First-principles data

[HSE06 ΔSCF on r2SCAN+rVV10 geometries] bare α-Al₂O₃ (0001) substrate, surface Al atom (bonded to 6 O; 0.7 Å below the adsorbate-free surface's top heavy atom) beside reacted SiMe2Cl2 (split into C2H6ClSi (on O) and Cl (on Al)), areal coverage of 0.73 per square nanometer (remark: its lab check passed, but had no case like this; other products may be lower): Al 2p3/2 CLS relative to the substrate component = 0.07 eV
[r2SCAN ΔSCF on r2SCAN+rVV10 geometries] clean AlN(101̄0), surface Al atom (bonded to 3 N, and to O of the adsorbate; level with the adsorbate-free surface's top heavy atom; one of 2 alike) beside reacted hexafluoroacetylacetone (enol) (split into C5H2F5O2 (on Al and N) and F (on Al)), areal coverage of 1.08 per square nanometer (remark: its lab check passed, but had no case like this; other products may be lower): Al 2p3/2 CLS relative to the substrate component = 1.16 eV, initial-state contribution to the Al 2p3/2 core-level shift relative to the substrate peak = 0.91 eV, relaxation contribution to the Al 2p3/2 chemical shift with respect to the substrate peak = 0.25 eV